Computed values

(120) Ag1 Ge1 In1 S4 surface [#33] by r²SCAN (remark: perhaps lowered by a distortion) => surface energy 0.37 J/m2
(0001) Al1 Ga2 Hf1 surface [#164] by r²SCAN => surface energy 0.73 J/m2
(110) Cl4 Sn1 surface [#14] by r²SCAN+rVV10 => surface energy 0.10 J/m2
(131) Si2 Ti1 surface [#65] by r²SCAN => surface energy 1.41 J/m2
Ba2PdH4 [P21/m], (20-1) surface by r²SCAN+rVV10 => surface energy 0.54 J/m2
La4Ti26N39 [P-1], (001) surface by r²SCAN => surface energy 1.04 J/m2
(302) Ca1 Lu2 O4 surface [#62] by r²SCAN => surface energy 1.28 J/m2
(0001) B8 Ga2 In2 Ti7 surface [#164] by r²SCAN => surface energy 0.18 J/m2